Calculated properties

compound	space group	system	functional	remark	maximum first-shell V–neighbour separation r_max [Å]
ZnV2O6	Amm2	at 8 GPa	r2SCAN meta-GGA	doubtful: the result may have an error that comes from the set-up or the analysis	1.827